First-principles data

- ZrHf$_3$N in Cm: DFT-r2SCAN modulus of elasticity in shear 82 GPa, Young's modulus of elasticity 206 GPa
- TlZr$_3$S in Cmcm: r2SCAN+rVV10 modulus of elasticity in shear 40 GPa, Young's modulus of elasticity 109 GPa
- Sn$_5$GaNiY$_2$ in Amm2: DFT-r2SCAN modulus of elasticity in shear 42 GPa, Young's modulus of elasticity 106 GPa
- MnGe$_2$I$_6$ in P-31m: r2SCAN+rVV10 modulus of elasticity in shear 11 GPa, Young's modulus of elasticity 26 GPa
- Mg$_6$SrSi$_2$ in P4/mmm: DFT-r2SCAN modulus of elasticity in shear 34 GPa, Young's modulus of elasticity 82 GPa
- GaMn$_7$N in P4mm: DFT-r2SCAN modulus of elasticity in shear 64 GPa, Young's modulus of elasticity 154 GPa
- Ni$_2$HfCe in Amm2: DFT-r2SCAN modulus of elasticity in shear 35 GPa, Young's modulus of elasticity 95 GPa
- Fe$_2$CaI$_8$ in P-3m1: DFT-r2SCAN modulus of elasticity in shear 4 GPa, Young's modulus of elasticity 10 GPa
- NbYSi in P4/nmm: r2SCAN+rVV10 modulus of elasticity in shear 55 GPa, Young's modulus of elasticity 141 GPa
- InNb$_5$ in P4/mmm: DFT-r2SCAN modulus of elasticity in shear 47 GPa, Young's modulus of elasticity 129 GPa
- VIn31P32 in P-43m: r2SCAN+rVV10 modulus of elasticity in shear 33 GPa, Young's modulus of elasticity 87 GPa
- RuV$_2$ in I4/mmm: r2SCAN+rVV10 modulus of elasticity in shear 117 GPa, Young's modulus of elasticity 304 GPa
- ordered In$_{0.875}$Al$_{0.125}$P in F-43m: DFT-r2SCAN modulus of elasticity in shear 36 GPa, Young's modulus of elasticity 92 GPa
- chalcopyrite AlCuTe$_2$: DFT-r2SCAN modulus of elasticity in shear 27 GPa, Young's modulus of elasticity 71 GPa
- CsCl-type LaZn in Pm-3m: r2SCAN+rVV10 modulus of elasticity in shear 28 GPa, Young's modulus of elasticity 71 GPa
- Y2MoO3(SeO3)3 in P-1: DFT-r2SCAN modulus of elasticity in shear 42 GPa, Young's modulus of elasticity 108 GPa